Calculated properties

According to revPBE+D3(BJ), a sheet of CaH$_2$O$_2$ (biaxial in-plane strain ε = +3%) has an ionization potential (IP) of 4.87 eV. According to LDA, a sheet of GeTe has an ionization potential (IP) of 4.25 eV. According to HSE06@PBE, a sheet of GeSe has an ionization potential (IP) of 4.77 eV. According to BLYP, a sheet of PbSe has an ionization potential (IP) of 4.44 eV. At the PBEsol level, a sheet of MoWS$_2$Se$_2$ shows an ionization potential (IP) of 5.50 eV. At the r²SCAN+rVV10 level, a sheet of W$_3$MoS$_2$Se$_6$ (biaxial in-plane strain ε = +1%) (remark: doubtful) shows an ionization potential (IP) of 5.74 eV. According to PBE+D3(BJ), a sheet of BiSbSe$_3$ has an ionization potential (IP) of 5.72 eV. According to PBE, a sheet of MoZrS$_4$ (biaxial in-plane strain ε = +3.6%) has an ionization potential (IP) of 6.25 eV. At the PBE level, a sheet of SnSSe (remark: doubtful) shows an ionization potential (IP) of 5.98 eV. According to HSE06@PBE, a sheet of ZrPtSSe$_3$ (biaxial in-plane strain ε = -0.75%) (remark: doubtful) has an ionization potential (IP) of 5.73 eV. At the HSE06 level, a sheet of MoO$_2$ (biaxial in-plane strain ε = +2%) shows an ionization potential (IP) of 7.16 eV. At the PBE+D3 level, a sheet of Bi2S3 (+1.2% biaxial strain in its plane) shows an ionization potential (IP) of 6.38 eV. According to HSE06@PBE, a sheet of WMoSe4 (+2% biaxial strain in its plane) has an ionization potential (IP) of 5.44 eV. At the PBE level, a sheet of ordered Bi$_2$Se$_{0.5}$Te$_{2.5}$ (ΔL/L$_0$ = +3.6% along the in-plane direction orthogonal to a shortest lattice vector, other dimensions clamped) shows an ionization potential (IP) of 5.39 eV. At the r2SCAN level, a sheet of WSeTe (biaxial in-plane strain ε = +2.4%) (remark: doubtful) shows an ionization potential (IP) of 5.51 eV. According to RPBE, a sheet of LaOBiS$_2$ (biaxial in-plane strain ε = +1%) has an ionization potential (IP) of 5.26 eV. According to HSE06@PBE, a sheet of GeS (uniaxially strained in-plane by +1.6%, normal to a shortest lattice vector) has an ionization potential (IP) of 4.89 eV. According to WC, a nanosheet of GeBiSbTe4 (biaxial strain ε_∥ = -1%) (remark: doubtful) has an ionization potential (IP) of 4.58 eV. At the SCAN level, a sheet of CdGeCl$_6$ (keeping the CdSiCl$_6$ lattice) shows an ionization potential (IP) of 8.12 eV. At the LDA level, a sheet of InI (uniaxially strained in-plane by +0.5%, normal to a shortest lattice vector) shows an ionization potential (IP) of 4.80 eV. According to PW91, a sheet of Sn$_2$NBr has an ionization potential (IP) of 5.49 eV. According to HSE06@PBE, a sheet of Bi$_3$Tl$_2$Pt$_4$Br$_3$ (remark: doubtful) has an ionization potential (IP) of 5.63 eV. At the HSE06@PBE level, a sheet of InAl$_5$Te$_3$Se$_3$ (biaxial in-plane strain ε = +2%) (remark: doubtful) shows an ionization potential (IP) of 5.68 eV. At the BLYP level, a sheet of MoS$_2$ shows an ionization potential (IP) of 5.62 eV. At the r2SCAN level, a sheet of As$_2$Se$_3$ (uniaxially strained in-plane by +1.2%, normal to a shortest lattice vector) shows an ionization potential (IP) of 5.36 eV. According to HSE06, a sheet of HfBr2 has an ionization potential (IP) of 4.79 eV. According to RPBE, a sheet of Ga$_2$In$_2$SSe$_3$ (remark: doubtful) has an ionization potential (IP) of 5.64 eV. According to PBE+D3(BJ), a sheet of AsSbSe2Te has an ionization potential (IP) of 5.31 eV. At the HSE06 level, a sheet of WTe$_2$ shows an ionization potential (IP) of 4.98 eV. According to LDA, a sheet of GaAl$_2$In$_3$Se$_6$ (remark: doubtful) has an ionization potential (IP) of 6.25 eV. At the HSE06@PBE level, a sheet of Sb$_2$Se$_2$Te (biaxial in-plane strain ε = +4.5%) (remark: doubtful) shows an ionization potential (IP) of 5.54 eV. According to SCAN, a sheet of TlI (biaxial in-plane strain ε = +3%) has an ionization potential (IP) of 5.73 eV.